{"formula": "AgCo", "sg": "Fdd2", "xc": "SCAN", "remark": "doubtful: it includes the strain energy of another functional's geometry", "ΔE relative to the P-6m2 configuration [meV per atom]": -84.80}
{"formula": "HfAl", "sg": "Imma", "xc": "DFT (PBE)", "remark": "doubtful: it includes the strain energy of another functional's geometry", "ΔE relative to the P-6m2 configuration [meV per atom]": -185.1}
{"formula": "HfZr2N3", "sg": "P63/mmc", "xc": "DFT (r2SCAN)", "remark": "doubtful: it includes the strain energy of another functional's geometry", "ΔE relative to the P-6m2 configuration [meV per atom]": -0.144}
{"formula": "HfZrN2", "sg": "Pmmn", "xc": "DFT (PBE)", "remark": "doubtful: it includes the strain energy of another functional's geometry", "ΔE relative to the P-6m2 configuration [meV per atom]": -3.449}
{"formula": "CuNi", "sg": "Pmmn", "xc": "MACE-MPA-0 (machine-learned potential)", "ΔE relative to the P-6m2 configuration [meV per atom]": -0.776}
{"formula": "HfMo2N3", "sg": "P-3m1", "xc": "RPBE", "remark": "doubtful: it includes the strain energy of another functional's geometry", "ΔE relative to the P-6m2 configuration [meV per atom]": -13.61}
{"formula": "MoSeTe", "sg": "P3m1", "case": "P3m1-type order, 14% pairs of dissimilar atoms", "xc": "rev-vdW-DF2", "ΔE relative to the P-6m2 configuration [meV per atom]": -3.272}
{"formula": "VMnAlC", "sg": "P3m1", "case": "P3m1 order with 17% unlike pairs", "xc": "MACE-MPA-0 (machine-learned potential)", "ΔE relative to the P-6m2 configuration [meV per atom]": -34.42}
{"formula": "ordered NiSe0.25Te0.75", "sg": "P-3m1", "case": "P-3m1-type order, 50% pairs of dissimilar atoms", "xc": "AM05", "ΔE relative to the P-6m2 configuration [meV per atom]": -0.694}
{"formula": "Ni4Bi3Sb", "sg": "P-3m1", "case": "P-3m1 order with 25% unlike pairs", "xc": "WC", "remark": "doubtful: it includes the strain energy of another functional's geometry", "ΔE relative to the P-6m2 configuration [meV per atom]": 0.241}
{"formula": "MoSSe", "sg": "P3m1", "xc": "GFN1-xTB (tight binding)", "remark": "doubtful: it relaxed to a cell whose proportions differ from the given one's by over 8%", "ΔE relative to the P-6m2 configuration [meV per atom]": 4.473}
{"formula": "CdSe4Y2", "sg": "P3m1", "case": "P3m1-type order, 75% pairs of dissimilar atoms", "xc": "RPBE", "remark": "doubtful: it includes the strain energy of another functional's geometry", "ΔE relative to the P-6m2 configuration [meV per atom]": 32.29}
{"formula": "GeHfO4", "sg": "P-3m1", "case": "P3m1-type order, 38% pairs of dissimilar atoms", "xc": "AM05", "remark": "doubtful: it includes the strain energy of another functional's geometry", "ΔE relative to the P-6m2 configuration [meV per atom]": 64.44}
{"formula": "WMo2N3", "sg": "P-3m1", "xc": "SCAN", "remark": "doubtful: it includes the strain energy of another functional's geometry", "ΔE relative to the P-6m2 configuration [meV per atom]": -2.537}
{"formula": "GeO4Ti", "sg": "P6_3mc", "xc": "DFT (PBEsol)", "ΔE relative to the P-6m2 configuration [meV per atom]": -13.02}
{"formula": "SSeW", "sg": "P3m1", "xc": "SevenNet-l3i5+D3(BJ) (machine-learned potential)", "ΔE relative to the P-6m2 configuration [meV per atom]": 7.793}
{"formula": "N2NbV", "sg": "Ama2", "xc": "DFT (LDA)", "remark": "doubtful: it includes the strain energy of another functional's geometry", "ΔE relative to the P-6m2 configuration [meV per atom]": -19.06}
{"formula": "CuRh", "sg": "Cm", "xc": "DFT (r2SCAN)", "remark": "doubtful: it includes the strain energy of another functional's geometry", "ΔE relative to the P-6m2 configuration [meV per atom]": -32.15}
{"formula": "ordered MoS0.5Se1.5", "sg": "P-3m1", "case": "P-3m1-type order, 5% pairs of dissimilar atoms", "xc": "MS2", "remark": "doubtful: it includes the strain energy of another functional's geometry", "ΔE relative to the P-6m2 configuration [meV per atom]": -1.098}